| Compound | Case | Theory | Remark | Result |
|---|---|---|---|---|
| c-boron nitride | Sb hopping between interstitial positions, path: the lowest for long-range travel, charge +3 | r²SCAN | depends on the cell's size; a rival form or path lies close; not checked against measurements | E_m(ΔV/V_0 = -1.5%, hydrostatic strain) 6.462 eV; E_m(ΔV/V_0 = +1.5%, hydrostatic strain) 5.986 eV; E_m at -2% biaxial (001) in-plane strain, most favourable orientation 5.878 eV; E_m at +2% biaxial (001) in-plane strain, most favourable orientation 4.988 eV; diffusion barrier for the most favourable orientation under uniaxial [110] loading, strain -1% 6.170 eV; diffusion barrier for the most favourable orientation under uniaxial [110] loading, strain +1% 5.813 eV |
| cubic yttrium(III) oxide | Be hopping between interstitial positions, path: the lowest for long-range travel, charge +2 | r²SCAN | a rival form or path lies close; not checked against measurements | E_m(ΔV/V_0 = -1.5%, hydrostatic strain) 1.933 eV; E_m(ΔV/V_0 = +1.5%, hydrostatic strain) 2.097 eV; E_m at -2% biaxial (001) in-plane strain, most favourable orientation 1.787 eV; E_m at +2% biaxial (001) in-plane strain, most favourable orientation 1.937 eV; diffusion barrier for the most favourable orientation under uniaxial [110] loading, strain -1% 1.941 eV; diffusion barrier for the most favourable orientation under uniaxial [110] loading, strain +1% 2.030 eV |
| sapphire (aluminium oxide) | C hopping between interstitial positions, path: the lowest for long-range travel, charge +4 | r²SCAN | depends on the cell's size; a rival form or path lies close; not checked against measurements | E_m(ΔV/V_0 = -1.5%, hydrostatic strain) 3.729 eV; E_m(ΔV/V_0 = +1.5%, hydrostatic strain) 3.536 eV; migration energy at -2% biaxial strain in the (001) plane 4.211 eV; migration energy at +2% biaxial strain in the (001) plane 3.000 eV; diffusion barrier for the most favourable orientation under uniaxial [100] loading, strain -1% 3.625 eV; diffusion barrier for the most favourable orientation under uniaxial [100] loading, strain +1% 3.431 eV |